{"compound": "In3GaAl2As6", "space_group": "Cm", "method": "DFT (PBEsol)", "extinction coefficient at 193 nm": 2.422}
{"compound": "TiSHI", "space_group": "R3m", "method": "rVV10", "extinction coefficient at 193 nm": 1.003}
{"compound": "Mg2ZnCdO4", "space_group": "C2/m", "method": "DFT (PBEsol)", "extinction coefficient at 193 nm": 0.709}
{"compound": "scheelite LuVO4", "method": "r2SCAN meta-GGA", "remark": "doubtful: two programs disagree under PBEsol", "extinction coefficient at 193 nm": 1.270}
{"compound": "AsF3", "space_group": "Ama2", "method": "G0W0+BSE", "extinction coefficient at 193 nm": 0.000}
{"compound": "TaRu", "space_group": "P4/mmm", "method": "r2SCAN meta-GGA", "remark": "doubtful: two programs disagree under PBEsol", "extinction coefficient at 193 nm": 3.329}
{"compound": "Ga4P3Bi", "space_group": "I-42m", "method": "DFT (PBEsol)", "extinction coefficient at 193 nm": 2.605}
{"compound": "FeTlO3", "space_group": "R-3", "system": "+2.25% shear strain between [1-100] and [11-20]", "method": "DFT (PBEsol)", "remark": "doubtful: two programs disagree under PBEsol", "extinction coefficient at 193 nm": 1.541}
{"compound": "AuRhO2", "space_group": "R-3m", "system": "[1-100], [0001] shear strain component = +5.4%", "method": "DFT (PBEsol)", "remark": "doubtful: two programs disagree under PBEsol", "extinction coefficient at 193 nm": 1.317}
{"compound": "NiAs-type BaO", "space_group": "P63/mmc", "method": "DFT (PBEsol)", "remark": "doubtful: two programs disagree under PBEsol", "extinction coefficient at 193 nm": 1.294}
{"compound": "Lu2S3", "space_group": "Fddd", "method": "DFT (PBEsol)", "remark": "doubtful", "extinction coefficient at 193 nm": 1.651}
{"compound": "Rb2ZrClBr5", "space_group": "I4mm", "method": "DFT (PBEsol)", "extinction coefficient at 193 nm": 0.686, "long-wavelength refractive index (mean over directions)": 1.887, "birefringence (extraordinary less ordinary index)": -0.034}
{"compound": "Fr2KGaCl6", "space_group": "Fm-3m", "method": "DFT (PBEsol)", "extinction coefficient at 193 nm": 0.305, "long-wavelength refractive index (mean over directions)": 1.723, "birefringence (extraordinary less ordinary index)": 0.000}
{"compound": "CdSnO3", "space_group": "R-3c", "method": "DFT (PBEsol)", "extinction coefficient at 193 nm": 0.923}
{"compound": "LuSiO", "space_group": "R-3m", "method": "DFT (PBEsol)", "extinction coefficient at 193 nm": 1.920}
{"compound": "MoNi3", "space_group": "Pmmn", "method": "DFT (PBEsol)", "remark": "doubtful", "extinction coefficient at 193 nm": 2.036}